Calculated properties

| Formula | System | Functional | Remark | Result |
|---|---|---|---|---|
| NH$_{3}$ on Rh(100) | 1.16 nm² cell | RPBE//rev-vdW-DF2 | - | adsorption energy per adsorbate averaged over the adlayer, 0.9 per square nanometre, negative if bound -0.64 eV; adsorption energy per adsorbate averaged over the adlayer, 3.4 per square nanometre, negative if bound -0.45 eV; adsorption energy per adsorbate averaged over the adlayer, 5.2 per square nanometre, negative if bound -0.28 eV; adsorption energy per adsorbate averaged over the adlayer, 6.9 per square nanometre, negative if bound -0.13 eV |
| an adlayer of NO on Al-terminated NiAl(100) | 1.0 nm² cell | rev-vdW-DF2 | not checked against measurements; the surface itself rearranges; a forced packing, past saturation | adsorption energy per adsorbate averaged over the adlayer, 14.1 per square nanometre, negative if bound -2.18 eV |
| an adlayer of cod on Ir(100) | 1.86 nm² cell, cod: 1,5-cyclooctadiene | optB88-vdW//rev-vdW-DF2 | not checked against measurements; a forced packing, past saturation | adsorption energy per adsorbate averaged over the adlayer, 3.8 per square nanometre, negative if bound -1.51 eV; adsorption energy per adsorbate averaged over the adlayer, 4.3 per square nanometre, negative if bound -0.78 eV |